RuNi3Cu3 in I4mm; MACE-MPA-0 (machine-learned potential); frequency of the lowest Γ-point optical mode (negative values denote imaginary frequencies) 75.93 1/cm
Nb6CuP2 in P-62m; DFT-HSE06; frequency of the lowest Γ-point optical mode (negative values denote imaginary frequencies) -81.17 1/cm
Ir8Li3ZnGe4 in I4/mmm; MACE-MPA-0 (machine-learned potential); frequency of the lowest Γ-point optical mode (negative values denote imaginary frequencies) 71.40 1/cm
Ti4CoCu3 in I4mm; SevenNet-l3i5 (machine-learned potential); frequency of the lowest Γ-point optical mode (negative values denote imaginary frequencies) 50.01 1/cm
Eu2Zn7Al in P-4m2; SevenNet-0 (machine-learned potential); frequency of the lowest Γ-point optical mode (negative values denote imaginary frequencies) 40.15 1/cm
C12H6Se6 in C2/c, at 2 GPa; r²SCAN+D3(BJ); frequency of the lowest Γ-point optical mode (negative values denote imaginary frequencies) 47.90 1/cm
Hf2ZrNi4Si4 in Immm; MACE-MPA-0 (machine-learned potential); frequency of the lowest Γ-point optical mode (negative values denote imaginary frequencies) 78.61 1/cm
CaPbMo2O8 in I-4; DFT-PBEsol; frequency of the lowest Γ-point optical mode (negative values denote imaginary frequencies) 84.61 1/cm; ε∞ (isotropic average) 4.825; E_onset (α = 10 μm⁻¹) 2.932 eV; reflectance (589 nm) 19.72 %; refractive index at a wavelength of 589 nm 2.598; extinction coefficient k at 589 nm 0.000